First-principles data

crystal  symmetry  case  theory  remark  result
(0001)-oriented hexagonal titanium surface  P6/mmm  4.7 Å thick  DFT-PBE  -  density of electronic states g(E) within roughly 0.2 eV on either side of the Fermi level 1.748 states/eV per atom
tetragonal ordered Hf0.25Ti0.75O2  I-42m  -  DFT-PBE  -  average electronic part of the relative permittivity 6.961; n_avg (long-wavelength limit, mean over directions) 2.638; double refraction (ne − no) -0.365
(100)-oriented tetragonal CrFeAs surface  P4/nmm  7.1 Å thick  DFT-PBEsol  doubtful  surface energy σ 2.12 J/m²
NiPdAl4O8  F-43m  -  PET-OMat-S (machine-learned potential)  -  mean atomic volume 10.3 Å^3/atom
monoclinic SnSi5GeC5  Pm  -  DFT-PBEsol  -  mean separation ⟨d⟩ between germanium and its 4 closest neighbors 2.246 angstrom; mean separation ⟨d⟩ between carbon and its 4 closest neighbors 1.984 angstrom
monoclinic BaTa3O6  Cm  neutral missing O atom, 30-atom simulation cell  DFT-PBEsol  -  density of electronic states g(E) within roughly 0.4 eV on either side of the Fermi level 0.386 states/eV per atom
TaWSe4  P-6m2  P substituting for Se (next to 3 W), 1 in 16  PBE+D3(BJ)  -  density of electronic states g(E) within roughly 0.4 eV on either side of the Fermi level 0.472 states/eV per atom
(100)-oriented orthorhombic B3Sb2As surface  Imm2  3.6 Å thick  DFT (r2SCAN)  -  conduction band minimum below the vacuum level 4.08 eV
monoclinic ordered Ge0.25Si0.75O2  C2  Sb-for-Si substitution (site 2 of 2), 1 out of 6  DFT-PBEsol  doubtful  ΔV/V (per-atom volumes) 5.598 %
Hf2Si  I4/mcm  neutral H interstitial, 24-atom cell  DFT-PBE  -  density of electronic states g(E) within roughly 0.4 eV on either side of the Fermi level 0.389 states/eV per atom
(100)-oriented marcasite-type copper diselenide surface  -  5.1 Å thick  DFT-PBE  -  density of electronic states g(E) within roughly 0.2 eV on either side of the Fermi level 0.619 states/eV per atom
(010)-oriented monoclinic MgZn3S3Se surface  Cm  9.7 Å thick  HSE06+D3(BJ)  -  calculated electronic band gap 3.73 eV
IrPt7  Cmmm  Ag substituting for Ir, 1 in 4  DFT (r2SCAN)  doubtful: it includes the strain energy of another functional's geometry  ΔE_sub -0.27 eV
(11-20)-oriented hexagonal Tl2VCS surface  P-6m2  5.1 Å thick  DFT (LDA)  -  density of electronic states g(E) within roughly 0.2 eV on either side of the Fermi level 0.753 states/eV per atom; spin polarization near EF 71.22 %
(110)-oriented MnP-type nickel monosilicide surface  -  5.6 Å thick  DFT-PBEsol  -  surface energy σ 2.26 J/m²
tetragonal Cu2Ga2Se3S  I4/mmm  -  SevenNet-0 (machine-learned potential)  -  Voigt–Reuss–Hill shear modulus 37.66 GPa; Young's modulus E in the Hill approximation 97.74 GPa; highest zone-center phonon frequency of the computed cell 159.9 cm-1; νH 0.298; isotropic aggregate VP 4.631 km s⁻¹; polycrystalline transverse sound velocity 2.485 km s⁻¹
monoclinic Hf2ZrSe3Te3  Cm  two-dimensional crystal, number of layers: 1  PBE+D3(BJ)  -  cleavage energy Ecl 0.44 J/m²
InScGaAlO6  Cm  -  WC  doubtful  harmonic mean of the directional hole effective masses 2.130 mₑ
WSiGe  Pmmn  (010) surface, 12.0 Å film  DFT-PBE  -  density of electronic states g(E) within roughly 0.2 eV on either side of the Fermi level 0.618 states/eV per atom
monoclinic HfTiSe2Te2  Pm  -  r²SCAN+rVV10  -  density of electronic states g(E) within roughly 0.2 eV on either side of the Fermi level 0.278 states/eV per atom
trigonal InAlPSb  P3m1  Cd-for-In substitution, 1 out of 9  DFT (r2SCAN)  -  unit-cell parameter a 4.183 angstrom; lattice parameter c 7.129 angstrom; average nearest-neighbor distance at the 4-coordinate dopant site 2.678 angstrom; ΔV/V (per-atom volumes) -0.923 %
CdI2-type tin diselenide  -  two-dimensional crystal, number of layers: 1  PBE+D3(BJ)  -  IP 5.95 eV
trigonal ordered In0.5Ga0.5Se  P3m1  two-dimensional crystal, thickness of 3 layers  r²SCAN+D3(BJ)  doubtful  conduction band minimum below the vacuum level 4.18 eV
rhombohedral CaSiGe  R3m  -  DFT (LDA)  -  Debye temperature ΘD from the average sound velocity 432.5 K